crystal & symmetry & method & formation energy referenced to the I$\bar{4}$2d phases of SnS$_{2}$ and SiS$_{2}$ [meV per atom] \\
\hline
ordered Sn$_{0.5}$Si$_{0.5}$S$_{2}$ & #82 & revPBE & -17.73 \\